Within r2SCAN+U+rVV10, TiWBr6 (space group P42/m) (remark: the magnetic order is undecided) is found to have a magnetic moment per atom of 0.0 μB/atom.